We ran hybrid DFT (HSE06) on Na3V(SO4)3 (R3c) and found that its computed band gap is 3.35 eV. We ran DFT (r2SCAN) on BaSr9Be4Ti2N12 (P4/nmm) and found that its formation energy is -1.14 eV/atom. When Hf5W3O19 (P-1) is calculated with DFT (r2SCAN), the formation energy is -3.11 eV/atom. We ran DFT (r2SCAN) on WRu2Ir (Ama2) and found that its mean energy of a set of vacancies is 3.20 eV. When Pb3Ru3O10 (P-3m1) is calculated with DFT (r2SCAN), the shear modulus is 86 GPa and the Young's modulus is 216 GPa. We ran DFT (r2SCAN) on the (10-14) surface of Ca2BiSbO6 (R3) (remark: may be polar) and found that its surface energy is 1.11 J/m2. When B1 calcia is calculated with DFT (r2SCAN), the density is 3.38 g/cm³, the energy above competing phases is -965 meV/atom and the cohesive energy is 5.68 eV/atom. As measured, it has a density of 3.4 g/cm³ (lime, cubic) and a cohesive energy of 253.9 kcal/mol (experimental atomization energy per formula unit). We ran DFT (r2SCAN) on NbPtAl (P63/mmc) and found that its bulk modulus is 198 GPa. We ran DFT (r2SCAN) on the (001) surface of MgNiAl2 (P4/mmm) (non-spin-polarized) and found that its work function is 3.42 eV. When Pd6Pb2B (Fm-3m) is calculated with DFT (r2SCAN), the net magnetic moment is 0.00 μB/atom. When Y4C9 (I-43d) is calculated with a learned potential, on a structure that the potential relaxed and DFT didn't, the volume by a learned potential, on a structure that it relaxed and DFT didn't is 13.14 Å³ per atom, the formation energy by a learned potential, on a structure that it relaxed and DFT didn't is -0.173 eV per atom and the energy above rivals by a learned potential, on a structure that it relaxed and DFT didn't is 206 meV per atom. When B2 LaTl is calculated with r²SCAN+rVV10, the shear modulus is 18 GPa and the Young's modulus is 49 GPa. When Ac3Fe2Sb6 (P2/c) is calculated with DFT (r2SCAN), the density is 7.77 g/cm³, the energy above competing phases is 53 meV/atom, the cohesive energy is 3.97 eV/atom and the states at Fermi level is 0.25 per eV per atom. When the (110) surface of Hf2TaOs (Fm-3m) is calculated with DFT (r2SCAN), the work function is 4.38 eV. We ran DFT (r2SCAN) on CaSc22TcSe24S24 (P1) and found that its volume is 21.7 Å³/atom. When the (411) surface of Ti4WGe3 (I4/mcm) is calculated with DFT (r2SCAN), the surface energy is 2.08 J/m2. We ran r²SCAN+rVV10 on BiV3O9 (C2221) and found that its shear modulus is 14 GPa and its Young's modulus is 37 GPa. When FeAsO3 (Pnma) is calculated with r²SCAN+U, the formation energy is -1.40 eV/atom. We ran PET-MAD corrected by r²SCAN, by classical dynamics on cuprous selenide (Cu2Se) (P4212) (element: Cu, temperature: 600, vacancies: 0) and found that its activation energy of Cu's diffusion in the perfect crystal, in dynamics under a potential corrected by DFT is 0.24 eV. We ran DFT (r2SCAN) on NaBaAgSiO4 (P-421m) and found that its density is 5.20 g/cm³, its energy above competing phases is 66 meV/atom and its cohesive energy is 5.09 eV/atom. When a neutral Se vacancy in LiSr3AlSb2Se2 (P21/c) (Se-rich) is calculated with r²SCAN+rVV10, the formation energy is 5.22 eV. When La2NiGaO6 (C2/m) is calculated with r²SCAN+U, the formation energy is -2.74 eV/atom. We ran DFT (r2SCAN) on Ra3Ge4Se (I4/mcm) (non-spin-polarized) and found that its density is 6.40 g/cm³ and its cohesive energy is 3.79 eV/atom. We ran HSEsol on CsPb26Se26Br (Fm-3m) and found that its density is 8.15 g/cm³ and its energy above competing phases is 25 meV/atom.